We ran rev-vdW-DF2//r²SCAN+rVV10 on the reaction Cl(g) → Cl(surface) on initially unpassivated InP(110) with chlorine adsorbed to an areal density of 5.4 atoms/nm² (surface unit cell of 1.47 nm²) (remark: r2SCAN+rVV10 missed its lab check on metals; a rebuilt layer, which a real surface needn't reach) and found that its mean reaction energy (from zero up to this coverage) is -3.21 eV. When a Zn atom (bonded to 3 O; to 5 O without the defect; 2.36 Å from the defect) at an O vacancy holding two H (charge +2; as one H on metal and a hydroxyl; the missing O was bonded to 1 Ga and 3 Zn; nearest metals Ga at 1.7 Å, Zn at 2.1 Å, Zn at 2.2 Å, Zn at 2.7 Å and Ga at 3.0 Å) in amorphous In-Ga-Zn-O (In:Ga:Zn = 1:3:2) is calculated with LAK on r²SCAN geometries (remark: such values missed their lab check; a learned potential made the glass; includes a lasting rearrangement of the glass), the quadrupole coupling C_Q of ⁶⁷Zn is 43.9 MHz. When the etch step HF(g) → F (on 1 Al) + H (on 1 O) (HF splitting its H-F bond, starting over Al and O) on amorphous Al2O3 with 7.2 F per nm² (1.11 nm² cell) is calculated with r²SCAN+rVV10 (remark: one patch of a glass that a learned potential made; the product has a lower form; the surface is metastable, as it has a lower form; charges from the smooth valence density), the total Bader charge of the atoms that came from the gas (with the products adsorbed) is -0.14 e. We ran HSE06 on interstitial hydrogen close to the interface of nitridated SiO₂ on the polar faces of 4H-SiC (in amorphous SiO₂, 1.9 Å from interface 1 (nitrided SiO₂ on Si-face 4H-SiC(0001)), bonded to 1 N for q = +1 and 1 Si for q = -1) (remark: one site in one model; shallow levels aren't counted) and found that its stable charge with the Fermi level at the VBM of 4H-SiC is 1 e and its stable charge with the Fermi level at the CBM of 4H-SiC is -1 e.